DFT results

We ran PBE+D3(BJ) on a 2D slab of BiSbTe3 in No. 160 (3L) and found that its average nearest-neighbour interatomic distance is 3.053 angstrom, its thickness d from the bottommost to the topmost atom is 27.64 angstrom and its average layer spacing d_avg is 10.09 angstrom.

We ran DFT (PBE) on the WGeSi(010) surface in No. 65 (4.0 Å thin film) and found that its average nearest-neighbour interatomic distance is 2.573 angstrom, its z_max − z_min of the slab's atomic positions is 2.744 angstrom and its minimum nearest-neighbour distance is 2.403 angstrom.

When the D03 NiFe3(110) surface (6.0 Å thin film) is calculated with DFT (PBEsol), the average nearest-neighbour interatomic distance is 2.399 angstrom, the z_max − z_min of the slab's atomic positions is 3.955 angstrom and the minimum nearest-neighbour distance is 2.376 angstrom.

When the Mo2Ti(010) surface in No. 69 (6.9 Å thin film) is calculated with DFT (PBE), the average nearest-neighbour interatomic distance is 2.688 angstrom, the z_max − z_min of the slab's atomic positions is 4.589 angstrom and the minimum nearest-neighbour distance is 2.650 angstrom.

We ran DFT (PBEsol) on the bcc indium(110) surface (13.2 Å thin film) and found that its average nearest-neighbour interatomic distance is 3.181 angstrom, its z_max − z_min of the slab's atomic positions is 10.34 angstrom and its minimum nearest-neighbour distance is 3.163 angstrom.

When the CuSr2O4(001) surface in No. 139 (18.1 Å thin film) is calculated with DFT-LDA, the average nearest-neighbour interatomic distance is 2.053 angstrom, the z_max − z_min of the slab's atomic positions is 15.81 angstrom and the minimum nearest-neighbour distance is 1.888 angstrom.

When a 2D slab of ordered SnSe1.5S0.5 is calculated with DFT-LDA, the average nearest-neighbour interatomic distance is 2.635 angstrom, the thickness d from the bottommost to the topmost atom is 3.187 angstrom, the length of lattice vector a is 7.462 angstrom, the mean nearest-neighbour (NN) distance of sulfur for a coordination number of 3 is 2.581 angstrom and the mean nearest-neighbour (NN) distance of selenium for a coordination number of 3 is 2.679 angstrom.

We ran DFT (PBEsol) on the NbZrCN(11-20) surface in No. 156 (4.7 Å thin film) and found that its average nearest-neighbour interatomic distance is 2.064 angstrom, its z_max − z_min of the slab's atomic positions is 3.094 angstrom and its minimum nearest-neighbour distance is 2.005 angstrom.

When a 2D slab of WO2F2 (tungsten difluoride dioxide) in No. 26 (2L) is calculated with rev-vdW-DF2 (remark: doubtful), the average nearest-neighbour interatomic distance is 1.820 angstrom, the thickness d from the bottommost to the topmost atom is 11.11 angstrom and the average layer spacing d_avg is 7.419 angstrom.

We ran DFT (PBEsol) on the (010) surface of MgCd3S4 in P21/m (7.6 Å film) and found that its average nearest-neighbour interatomic distance is 2.515 angstrom, its z_max − z_min of the slab's atomic positions is 5.999 angstrom and its minimum nearest-neighbour distance is 2.421 angstrom.

We ran DFT (PBEsol) on the (11-20) facet of ZnSnN2 (zinc tin nitride) in No. 187 (3.6 Å thin film) and found that its average nearest-neighbour interatomic distance is 2.019 angstrom, its z_max − z_min of the slab's atomic positions is 2.005 angstrom and its minimum nearest-neighbour distance is 1.976 angstrom.

We ran DFT (PBE) on the (10-10) surface of Hf2S in P63/mmc (5.9 Å film) and found that its average nearest-neighbour interatomic distance is 2.537 angstrom, its z_max − z_min of the slab's atomic positions is 4.473 angstrom and its minimum nearest-neighbour distance is 2.504 angstrom.

We ran DFT-LDA on the B27 titanium monosilicide(010) surface (5.4 Å thin film) and found that its average nearest-neighbour interatomic distance is 2.417 angstrom, its z_max − z_min of the slab's atomic positions is 3.830 angstrom and its minimum nearest-neighbour distance is 2.350 angstrom.

When the rhombohedral LN(11-20) surface in No. 161 (5.2 Å thin film) is calculated with DFT (PBE), the average nearest-neighbour interatomic distance is 1.859 angstrom, the z_max − z_min of the slab's atomic positions is 4.870 angstrom and the minimum nearest-neighbour distance is 1.791 angstrom.

We ran DFT (PBE) on the CoRh(10-10) surface in No. 166 (5.3 Å thin film) and found that its average nearest-neighbour interatomic distance is 2.497 angstrom, its z_max − z_min of the slab's atomic positions is 4.483 angstrom and its minimum nearest-neighbour distance is 2.431 angstrom.

We ran DFT (PBE) on the Al2NiCo(110) surface in No. 123 (8.2 Å thin film) and found that its average nearest-neighbour interatomic distance is 2.439 angstrom, its z_max − z_min of the slab's atomic positions is 6.300 angstrom and its minimum nearest-neighbour distance is 2.390 angstrom.